{"formula": "PSbTi2", "sg": "P63/mmc", "xc": "r2SCAN meta-GGA", "MCIA on diamond(001) (strain ≤ 2%) [Å²]": 158}